{"formula": "Sc2FeCo5B2 (scandium iron cobalt boride)", "sg": "P4/mbm, No. 127", "xc": "r²SCAN", "net magnetic moment μ [μB per atom]": 0.49}
{"formula": "VNi2Be", "sg": "P4/mmm", "case": "(100) surface, no spin", "xc": "r²SCAN", "surface energy γ [J m-2]": 3.09}
{"formula": "Hf3N (hafnium nitride)", "sg": "P6_322, No. 182", "xc": "r²SCAN", "net magnetic moment μ [μB per atom]": 0.00}
{"formula": "Al1 Ca1 La1 O6 Ti1", "sg": "Pc, No. 7", "case": "(1 1 -3) surface", "xc": "r²SCAN", "surface energy γ [J m-2]": 1.42}
{"formula": "NaTcO3 (sodium technetium oxide)", "sg": "P2_1/m, No. 11", "case": "(0 1 1) surface", "xc": "r²SCAN", "workfunction [eV]": 4.32}
{"formula": "Ti4ZnN2 (titanium zinc nitride)", "sg": "Cmcm, No. 63", "xc": "r²SCAN", "net magnetic moment μ [μB per atom]": 0.00}
{"formula": "HfZr3Sn4O12 (hafnium zirconium tin oxide)", "sg": "P1, No. 1", "xc": "r²SCAN", "average volume per atom [Å^3/atom]": 13.9}
{"formula": "BeHfN2", "sg": "P3m1", "xc": "r²SCAN", "mass per unit volume [g cm⁻³]": 8.61, "energy above the convex hull of competing phases [meV/atom]": 154, "atomization energy per atom [eV atom⁻¹]": 6.38}
{"formula": "UZr3C4 (uranium zirconium carbide)", "sg": "Cmmm, No. 65", "case": "(0 2 1) surface", "xc": "r²SCAN", "r2SCAN molecular adsorption energy of NH3 [eV]": -0.81}
{"formula": "K4NaCuO3", "sg": "Immm", "xc": "r2SCAN+rVV10", "incompressibility [GPa]": 34}
{"formula": "Sr-Rh-Cu compound Sr2RhCu", "sg": "R3m, No. 160", "xc": "r2SCAN+rVV10", "average volume per atom [Å^3/atom]": 30.6}
{"formula": "Ni-Cu-Zn compound NiCuZn2", "sg": "Fm-3m, No. 225", "case": "(1 1 0) surface", "xc": "RPBE", "remark": "relaxed again to a volume 8% larger than its try's", "DFT-RPBE adsorption energy E_ads of H [eV]": -0.19, "adsorption energy of CH3 calculated with the RPBE functional [eV]": 1.12, "difference in adsorption energy (H minus CH3) calculated with the RPBE functional [eV]": -1.31}